Calculations on Li2SnCl6 [P-31m] with hybrid DFT (HSE06) yield a calculated electronic band gap of 3.4 eV.
Calculations on KTm2Cu3Se5 [Cmcm] with r²SCAN+rVV10 (remark: 4f levels left out) yield a calculated electronic band gap of 1.3 eV.
Calculations on Zn2TeO5 [Cmcm] with evGW0 yield a calculated electronic band gap of 4.1 eV.
Calculations on La3SnS6 [Cmc21] with hybrid DFT (HSE06) yield a calculated electronic band gap of 0.0 eV.
With evGW0, we obtain for Cs2AgAlF6 [Fm-3m] a calculated electronic band gap of 8.1 eV.
Calculations on Ca3CdO4 [Cmmm] with hybrid DFT (HSE06) yield a calculated electronic band gap of 4.2 eV.
With hybrid DFT (HSE06), we obtain for Ba5Sb3H [I4/mcm] a calculated electronic band gap of 1.2 eV.
With DFT (r2SCAN), we obtain for potassium dititanate [C2/m] a calculated electronic band gap of 3.8 eV.
Calculations on C2ONCl [P-1] with hybrid DFT (HSE06) yield a calculated electronic band gap of 4.9 eV.
With HSEsol, we obtain for LaV3O9 [C2221] a calculated electronic band gap of 4.2 eV.
With r²SCAN+U, we obtain for Ti5Nb2O14 [Cmm2] a calculated electronic band gap of 0.1 eV.
With hybrid DFT (HSE06), we obtain for Ag3MnCl6 [P21/c] a calculated electronic band gap of 1.4 eV.